1. ScAuCu (Cmcm), on the lattice of ScNiCu: HSE03 theoretical band gap 0.00 eV